Simulation summary

When the band of the symmetric Mo-O stretch of OH bonded to Mo (mixed with the motion of the slab's own bonds; one mode per cell) at the reacting site after the step O-MoCl3(OH)* + H2O → O-MoCl2(OH)2* + HCl (earlier: MoCl5 binds at O-H and loses Cl as HCl, then H2O replaces the grafted group's Cl with OH, releasing HCl) on α-cristobalite SiO2(101) surface with 4.9 single silanol groups per nm² (1.6 nm² surface cell) is calculated with r2SCAN+rVV10 (remark: the product may have lower forms; less sure, as it couples to atoms that were held), the share of the named motion in the band is 48 %.
We ran HSE06 on r2SCAN geometries on an O atom (bonded to 1 In and 2 Ga; 2.53 Å from the defect) at an O vacancy (charge 0; the missing O was bonded to 2 In and 2 Ga; nearest metals Ga at 1.8 Å, In at 1.9 Å, Ga at 2.4 Å, In at 2.6 Å and Ga at 3.4 Å) in amorphous InGaZnO4 of low density (5.53 g/cm³) (remark: such values missed their lab check; a learned potential made the glass) and found that its quadrupole coupling C_Q of ¹⁷O is 4.56 MHz.
When an O atom (neighbours In at 2.05 Å (which has 5 O), In at 2.16 Å (5 O), In at 2.17 Å (6 O)) in amorphous In-Ga-Zn oxide (In:Ga:Zn = 2:3:1) (defect-free, quenched sample 8, 1 eV broadening, energy scale calibrated to ZnO's measured peak) is calculated with r2SCAN with a full core hole (remark: not checked against measurements; a learned potential made the glass), the peak cross-section of the O K-edge absorption (1st of 3 peaks) is 1.02 Mb, the peak cross-section of the O K-edge absorption (2nd of 3 peaks) is 0.83 Mb and the peak cross-section of the O K-edge absorption (3rd of 3 peaks) is 0.87 Mb.
We ran PBE0-D3(BJ) on r2SCAN+rVV10 geometries on the reaction Sr-O + H2 → Sr-H + H-O of one molecule with one Sr-O bond in a-SrTiO3 (one representative site: d(Sr–O) = 2.36 Å, attacked Sr neighbors 8 O, leaving O neighbors 1 Ti + 3 Sr, ∠Sr–O–X = 102°, 110°, 118° from this bond) (remark: not checked against measurements; a learned potential made the glass; the search is unsure in glasses with a metal) and found that its energy of the molecule beside the bond before it reacts (relative to the free gas and the empty glass) is 0.03 eV.
When the reaction Al(CH3CH(CH2)CH3)(EtCp)* → Al(CH3CH(CH2)CH3)* + (EtCp)* on Al/Ru-terminated RuAl(110) is calculated with rev-vdW-DF2 (remark: this method missed its lab check; an adsorbate's ring lies on the surface, and has nearly left its metal), the activation barrier from the adsorbed reactant is 0.14 eV.
When a near-interface Si vacancy with added H at Si3N4 on Si(001) (at a depth of 3.8 Å in the Si from interface 1) is calculated with HSE06 (remark: one site in one model; the defect moves or rebonds away from this site; includes a wider rearrangement of the stack; the carrier is trapped on other atoms nearby; not checked against measurements), the binding energy (positive if bound) relative to a free H atom (charge 0 before and after) is 2.37 eV.
We ran r2SCAN+rVV10 on Zr-doped layered hexagonal Zn0.67Mg0.33O with charge-compensating cation vacancies (Zr on 2.08%, vacancies on 2.08% of cation sites), layers held flat (stress-free, Zn30Mg16ZrO48 SQS supercell, one configuration) (remark: not checked against measurements) and found that its lattice constant a is 3.437 Å and its lattice constant c is 4.380 Å.
When Ca/Sn co-doped rocksalt AlN with 25% Ca and 25% Sn on the cation sites (stress-free, Al24Ca12Sn12N48 SQS supercell, one configuration) is calculated with r²SCAN (remark: not checked against measurements), the lattice constant a is 4.457 Å.
When the reaction Rh(EtCp)* → Rh* + (EtCp)* on Rh(100) is calculated with rev-vdW-DF2 (remark: DFT didn't follow the whole path), the Rh-C distance in the transition state (breaking bond) is 2.58 Å, the magnitude of the transition state's imaginary frequency (rigid slab) is 110 cm-1, the net Bader charge on the adsorbate in the transition state is -0.22 e and the zero-point correction to the forward barrier is -0.13 eV.
When Cl substituting for C adjacent to N at an interstitial site in 4H-carborundum (lowest formation energy configuration for each q) is calculated with DD-r2SCAN (remark: not checked against measurements), the relaxation volume (charge -1, Fermi level at the valence band top) is 17.6 Å³, the relaxation volume (charge -1, Fermi level at the conduction band bottom) is 17.1 Å³, the slope of the formation energy with tensile biaxial strain in the (001) plane (charge -1, Fermi level at the valence band top) is -563 meV/%, the slope of the formation energy with tensile strain under uniaxial stress along [100] (charge -1, Fermi level at the valence band top, minimum over orientations) is -334 meV/% and the slope of the formation energy with tensile strain under uniaxial stress along [100] (charge -1, Fermi level at the valence band top, maximum over orientations) is -4 meV/%.
When the reaction OH* → H* + O* on Al/Rh-terminated RhAl(110) precovered with 5.9 Al(CH3) per nm² (1.01 nm² cell) is calculated with RPBE//rev-vdW-DF2 (remark: the surface itself rearranges; the layer rearranges into a higher form than its reference, and a lower one may exist; only an estimate, as no saddle converged), the activation barrier from the adsorbed reactant is 1.99 eV.
We ran BEEF-vdW on rev-vdW-DF2 geometries on an ordered monolayer of the thiol C18H38S (R-SH → RS* + ½ H2, R = octadecyl) on bare θ-TaN(0001), ending in Ta (Γ = 3.84 molecules nm⁻², 2/cell) (remark: not checked against measurements; the uncoated surface has a lower, rebuilt form) and found that its reaction energy per molecule (from the uncoated surface and the gas, negative if favourable) is -3.63 eV.
When H_i in a-In-Si-Zn-O (In:Si:Zn = 3:1:2) is calculated with HSE06 + transition-state theory with r2SCAN prefactors (remark: a learned potential made the glass; the activation energy is too high, to judge by measurements on In-Ga-Zn oxides), the standard deviation over samples of the activation energy of the defect's diffusivity (charge +1, 100 to 400 °C) is 0.10 eV.
We ran r2SCAN on HSE06 geometries on Na substituting for Zn adjacent to an O monovacancy in wurtzite zinc monoxide (charge 0, spin 1/2, about Cs symmetry, nucleus: O with 4 Zn at 1.94 to 1.99 Å, 1.94 Å from the atom with the most spin, mean of 2 alike) (remark: this charge is never the stable one; in a test radical the isotropic part was over 25% off the all-electron value) and found that its isotropic ¹⁷O hyperfine coupling a is -20.9 MHz and its axial ¹⁷O hyperfine coupling b (A∥ = a + 2b) is -4.35 MHz.
We ran DD-PBE0 on HSE06 geometries on Ga substituting for Hf adjacent to H at an interstitial site in hafnium zirconate (Pc, no. 7) (polar orthorhombic phase, Hf and Zr in alternate (001) planes, charge -1, spin 1/2, about C1 symmetry, nucleus: O with 1 Ga at 1.99 Å, 2 Zr at 2.17 to 2.21 Å and 1 Hf at 2.23 Å, 1.99 Å from the atom with the most spin) (remark: this charge is never the stable one; the sign means little, as η is near 1) and found that its quadrupole coupling eQVzz/h of ¹⁷O is -1.45 MHz.
When Au at an interstitial site in Ge4Se3S (P-1, no. 2) (alloy with ordered site occupancies, growth conditions best suited to forming the defect, μ_Au − μ_Au(elemental) = 0 eV) is calculated with r2SCAN+rVV10 with HSE06 band edges + a hydrogenic model with r2SCAN's band mass (remark: a lower state may be missing; not checked against measurements), the formation energy with Fermi level at valence band top (charge 0) is 2.06 eV.
When La substituting for Sc in AlSc (Pm-3m, no. 221) is calculated with r²SCAN (remark: not checked against measurements; may not be converged with the cell's size), the solution energy (against bulk La and bulk Sc) is 0.95 eV.
When the reaction H2S(g) → S(surface) + H2(g) on S-covered Si(100) at 3.4 S atoms/nm², starting from the clean p(2×2) buckled-dimer surface (1.18 nm² supercell) is calculated with HSE06//r2SCAN+rVV10 (remark: r2SCAN+rVV10 missed its lab check on metals; a rebuilt layer, which a real surface needn't reach), the mean reaction energy (from zero up to this coverage) is -1.35 eV.
When GaAlAs2 (P-4m2) with Mg on 12.5% of the Al sites (1.4×10²¹ cm⁻³) (ordered alloy, periodic array of neutral dopants, at the undoped r2SCAN lattice, no spin-orbit coupling) is calculated with TASK on r2SCAN geometries (remark: the same calculation in HSE06 missed its lab check), the optical effective mass (undoped host with as many holes in rigid bands) is 0.503 m_e and the unscreened plasma energy (undoped host with as many holes in rigid bands) is 1.94 eV.
We ran DD-r2SCAN on C substituting for O adjacent to an O monovacancy in monoclinic hafnium(IV) oxide (O sites: CN = 4 to Hf, d_avg = 2.20 Å, and CN = 3 to Hf, d_avg = 2.08 Å, M = 0 μB (q = 0), 1 μB (q = -1)) (remark: such barriers missed their lab check, and real ones can be far lower) and found that its classical capture barrier from the configuration-coordinate curves (electron capture at charge 0) is 0.08 eV and its Marcus capture barrier (electron capture at charge 0) is 0.06 eV.
When an O atom (bonded to 3 In; 3.74 Å from the defect) at interstitial H (charge +1; as a hydroxyl; nearest metals Zn at 2.3 Å, Ga at 2.4 Å, In at 2.6 Å, Ga at 3.0 Å and In at 3.0 Å) in a-InGaZnO (In:Ga:Zn = 3:2:1) is calculated with HSE06 on r2SCAN geometries (remark: such values missed their lab check; a learned potential made the glass), the quadrupole coupling C_Q of ¹⁷O is 6.23 MHz.
We ran optB88-vdW//rev-vdW-DF2 on SiHCl3 adsorbed on Ni/Si-terminated NiSi(111) precovered with 6.9 Cl per nm² (1.16 nm² cell) (remark: the same calculation in rev-vdW-DF2 missed its lab check on clean surfaces) and found that its adsorption energy (negative if bound) is -0.52 eV and its change in adsorption energy from the clean surface (positive if weaker) is -0.02 eV.
We ran HSE06 on r2SCAN geometries on a Ga atom (bonded to 5 O; to 4 O without the defect; 3.37 Å from the defect) at interstitial H (charge -1; as H on metal; nearest metals Zn at 1.7 Å, Ga at 1.9 Å, Ga at 2.8 Å, In at 2.8 Å and Zn at 2.9 Å) in amorphous In-Ga-Zn oxide (In:Ga:Zn = 1:3:6) (remark: such values missed their lab check; a learned potential made the glass; usually not the lowest form at this charge) and found that its quadrupole coupling C_Q of ⁷¹Ga is 19.6 MHz.
When Ba-doped polar orthorhombic Hf0.5Zr0.5O2 (Pca2₁) with Ba on 3.12% of cation sites and charge-compensating vacancies on 1.56% of O sites (film constrained in plane to the (001) net of the polar phase, biaxially strained by +2%, own lowest-energy orientation, alloy modeled by one Zr16Hf15BaO63 SQS) is calculated with GGA-PBEsol (remark: not checked against measurements), the energy relative to the polar Pca21 film is -14.7 meV per formula unit.
When Nb on In's site in InAl3As4 (P-43m) (an ordered alloy) is calculated with HSE06 (remark: less sure for a partly filled d or f shell; a charge may not be stable), the transition level above valence band (+2/+1) is 0.09 eV, the transition level below conduction band (+2/+1) is 2.06 eV, the transition level above valence band (0/-1) is 2.09 eV and the transition level below conduction band (0/-1) is 0.06 eV.
We ran r2SCAN+rVV10 on a single Ag adatom on Pt(111) under 1.5% of biaxial compression (remark: the program warned about an electronic state) and found that its distance to the nearest Pt atom (at the easiest hop's saddle) is 2.64 Å, its height above the clean surface's outermost atom (at the easiest hop's saddle) is 2.19 Å, its Bader charge (at the easiest hop's saddle) is 0.36 e and its magnitude of its Hirshfeld spin moment (at the easiest hop's saddle) is 0.00 μB.
We ran GGA-PBEsol on Al diffusion along the coincidence interface of Mo(110) with Ti-terminated TiN(111) (matched at 14:13 surface cells, rotated by 0.8°, TiN strained by 0.2% and -2.7%) (remark: the same calculation in r2SCAN missed its lab check; an idealized interface) and found that its segregation energy from its most stable site in bulk Mo (negative if bound) is -0.10 eV.
When As on O's site in bixbyite In2O3 (Ia-3) (net spin 0 μB at charge +3 and 1 μB at charge +2, in a metastable form at charge +3) is calculated with HISS (remark: it has rearranged away from the named sites; a lower electronic state was found; one charge is never the lowest (negative U); one vibration describes it poorly; the host also self-traps holes; from an extrapolated curve; such barriers missed their lab check, and real ones can be far lower), the Marcus capture barrier (hole capture at charge +2) is 0.01 eV.
We ran r²SCAN on an O atom (bonded to 3 In and 1 Zn at 1.95 to 2.21 Å) in a-InGaZnO (In:Ga:Zn = 3:1:1) (non-defective cell, melt-quench realization 6) (remark: such values missed their lab check; a learned potential made the glass) and found that its quadrupole coupling C_Q of ¹⁷O is -1.54 MHz and its field-gradient asymmetry η is 0.89.
When interstitial O near the interface of SiO2 on the polar faces of 4H-SiC (2.2 Å into the 4H-SiC from interface 2, the C face, (000-1), of 4H-SiC against SiO2, bonded to 3 Si at charge +2, bonded to 1 C + 2 Si at charge -2) is calculated with HISS (remark: one site in one model; involves a charge that breaks a bond of the interface's own; the same calculation in HSE06 missed its lab check), the effective correlation energy U (charge -1) is 0.15 eV.
We ran LAK on r2SCAN geometries on a Ga atom (with a share of the trapped electrons; neighbours O at 1.85, 1.93 and 1.96 Å; nearest metal Ga at 2.58 Å; 1.58 Å from the defect) at an O vacancy holding one H (charge -1; as H on metal; the missing O was bonded to 2 Ga and 1 Zn; nearest metals Ga at 1.4 Å, Ga at 1.6 Å, Zn at 1.7 Å, Zn at 3.2 Å and Zn at 3.3 Å) in amorphous Ga-Zn oxide (Ga:Zn = 1:5) (remark: such values missed their lab check; a learned potential made the glass; it may ionize in a larger cell; metals trap two of the electrons, and in HSE06 such forms are almost never as stable as charge +1) and found that its quadrupole coupling C_Q of ⁷¹Ga is -29.6 MHz and its field-gradient asymmetry η is 0.33.
We ran r²SCAN on H interstitial in an amorphous In-W mixed oxide (In:W = 5:1 by moles of metal) (defect charge -1, hydroxyl bridging In and W via its O, with bonds of 2.23 and 2.31 Å respectively, H to next O 1.74 Å) (remark: a learned potential made the glass; this method's wavenumbers just missed their lab check) and found that its harmonic O-H stretch wavenumber is 3134 cm-1, its O-H bond length is 0.994 Å and its Bader charge of H is 0.60 e.